Computed values

Zr₄RhCd [P4/mmm, #123] by DFT-r2SCAN => shear modulus 42 GPa, Young's modulus 112 GPa
LaZn2PN4 [P3121], (10-10) surface by DFT-r2SCAN => surface energy 1.57 J/m2
ZrMoP [P6̄2m, #189] by DFT-r2SCAN => volume 16.0 Å³/atom
Tl₂PbS₂ [P3̄m1, #164] by r²SCAN+rVV10 => energy of the cheapest swap of two unlike atoms 0.52 eV
α-tetraarsenic tetrasulfide, (021) face by r²SCAN+rVV10 => surface energy 0.20 J/m2
LaTmO3 [Pnma] by r²SCAN, of the electrons alone, at long wavelengths => birefringence 0.056, refractive index 2.063
spinel CdAl2O4 [Fd-3m] by r²SCAN+rVV10 => shear modulus 71 GPa, Young's modulus 190 GPa
Pd₃Se [Cmcm, #63] by r²SCAN+rVV10 => formation energy -0.19 eV/atom
YGeSi [Cmcm, #63] by DFT-r2SCAN => net magnetic moment 0.00 μB/atom
CuTaS₃ [Pnma, #62] by r²SCAN+rVV10 => shear modulus 29 GPa, Young's modulus 74 GPa
Sr₃MgTe₄ [P4/mmm, #123] by G0W0 with spin-orbit coupling => calculated band gap 2.58 eV
Mn₃FeGe₂ [Ibam, #72], (010) face by DFT-r2SCAN => adsorption energy of O by r2SCAN 0.13 eV, adsorption energy of C by r2SCAN 3.09 eV, adsorption energy of C less that of O by r2SCAN 2.96 eV
Ca₃C₃Cl₂ [Cmcm, #63] by r²SCAN+rVV10 => net magnetic moment 0.00 μB/atom
Ca₃Ta₄O₁₂F₂ [R3̄m, #166] by DFT-r2SCAN => formation energy -3.41 eV/atom
MoPt3Si4 [Pnma], interstitial P by DFT-r2SCAN => volume that one added P atom takes up 23.5 Å³, change of the cell's net moment with one P atom added 0.00 μB
Pd₃Te₄ [C2/m, #12], P interstitial by DFT-r2SCAN (remark: with one Pd atom pushed out of its site) => volume that one added P atom takes up 15.9 Å³
Mg₂TeO₅ [Cmcm, #63] by DFT-r2SCAN => formation energy -2.08 eV/atom
Sc₃Ir₄Zn [P4/mmm, #123] by DFT-r2SCAN => elongation of the equilibrium shape 1, flatness of the equilibrium shape 1, share of the equilibrium shape on its main form of face 28 %, mean surface energy of the equilibrium shape 2.17 J/m², formation energy of a 5 nm particle -0.646 eV per atom, sphericity of the equilibrium shape 0.95
SbTe2Se6 [C2/m] by r²SCAN+D4 => volume 27.6 Å³/atom
Ba₂Rh₁₂Sb₇ [P6̄, #174] by DFT-r2SCAN => mean energy of a set of vacancies 0.93 eV
Ba₃LaO₄ [C2/m, #12], (311̄) face by DFT-r2SCAN => work function 2.52 eV
Cu₈CoV₇O₃₂ [Fmm2, #42] by r²SCAN+U+rVV10 => density 4.67 g/cm³, energy above competing phases 164 meV/atom
Zr₂TiC₃ [P3̄m1, #164], (101̄2) face by RPBE => adsorption energy of O by RPBE -0.25 eV
KZnP [P6₃/mmc, #194], (0001) face by r²SCAN+rVV10 => work function 1.35 eV